Calculated properties

HSE06 (on a learned potential's structures, which DFT didn't relax again where its forces were small, with any size correction from that potential's own relaxations, and in HSE06's lattice) run on Fe2O3 (iron(III) oxide) [C2/m, monoclinic], ion: H, by: interstitial, directions: 1 (remark: here with no correction for the supercell's size) finished: E_m (H_i, lowest-barrier path, HSE06) = 0.43 eV
HSE06 (on a learned potential's structures, which DFT didn't relax again where its forces were small, with any size correction from that potential's own relaxations, and in HSE06's lattice) run on rutile germania, ion: H, by: interstitial, directions: 1 finished: E_m (H_i, lowest-barrier path, HSE06) = 0.72 eV